Simulation summary

crystal & system & functional & remark & total-energy change on adsorption per H₂O added to the pristine slab (negative if stabilizing) [eV] \\
\hline
Pbcn ZrO₂ (111) slab in vacuum (5 cation layers) & Miller indices referred to a 5.0 × 5.6 × 5.2 Å cell, 2 H₂O adsorbed per 48 Å² surface cell on each side & r2SCAN+rVV10 & this method missed its lab check; the Pbcn crystal isn't quite a minimum; the bare film is only metastable; it may have no barrier to the lower form; only metastable & -1.778 \\